Computed values

DFT-LDA predicts that VZrS$_{2}$Se$_{2}$ in P$\bar{3}$m1, trigonal (+3% biaxial strain in the (0001) plane) has a DOS near E$_{F}$ (about ±0.2 eV) of 0.537 states/eV per atom, a spin polarization near the Fermi level of 75.97 % and a highest spin moment of any atom of 1.167 Bohr magnetons.
GGA-PBE predicts that ordered Zr$_{0.5}$Hf$_{0.5}$VSi$_{2}$ in Pmm2, orthorhombic (at 4 GPa) has a DOS near E$_{F}$ (about ±0.2 eV) of 0.496 states/eV per atom.
GGA-PBEsol gives TaNbRu5Co in Immm (+1.5% uniaxial strain along [100]) a DOS near E$_{F}$ (about ±0.2 eV) of 1.185 states/eV per atom.
r²SCAN gives MoTiN$_{2}$ in P4/mmm, tetragonal (at 2.5 GPa) a DOS near E$_{F}$ (about ±0.2 eV) of 0.556 states/eV per atom.
r²SCAN+rVV10 gives ScBN$_{2}$ in P$\bar{6}$m2, hexagonal (on the lattice of AlBN2) a DOS near E$_{F}$ (about ±0.2 eV) of 0.415 states/eV per atom and a ⟨v$_{F}$⟩ of 2.492 10⁵ m/s.
r²SCAN gives GeCSi$_{6}$ in Pm, monoclinic (-4.5% biaxial strain in the (001) plane) a DOS near E$_{F}$ (about ±0.2 eV) of 0.149 states/eV per atom.
DFT-LDA gives FeCoPtNi in Pmmm, orthorhombic (+1.5% shear strain between [010] and [100]) a DOS near E$_{F}$ (about ±0.2 eV) of 0.772 states/eV per atom, a ⟨v$_{F}$⟩ of 3.466 10⁵ m/s, a spin polarization near the Fermi level of -29.32 %, a highest spin moment of any atom of 2.705 Bohr magnetons, a strain energy per atom of 1.530 meV per atom and a shearing stress (τ) of 2.719 GPa.
GGA-PBE gives BaZn2 in Imma (-3% biaxial strain in the (001) plane, other dimensions held) a DOS near E$_{F}$ (about ±0.2 eV) of 0.666 states/eV per atom.